DFT results

a-InGaZnO4 at a low density of 5.53 g/cm³, O atom (bonded to 1 In, 1 Ga and 1 Zn; to 2 In, 1 Ga and 1 Zn without the defect; 3.38 Å from the defect) at an O vacancy holding one H (charge -1; as H on metal; the missing O was bonded to 3 In and 1 Ga; nearest metals Zn at 1.4 Å, In at 1.8 Å, In at 2.3 Å, Ga at 3.0 Å and Ga at 3.5 Å) | r2SCAN meta-GGA (remark: such values missed their lab check; a learned potential made the glass; metals trap two of the electrons, and in HSE06 such forms are almost never as stable as charge +1; includes a lasting rearrangement of the glass; the sign means little, as η is near 1) | quadrupole coupling C_Q of ¹⁷O: 3.44 MHz | field-gradient asymmetry η: 0.92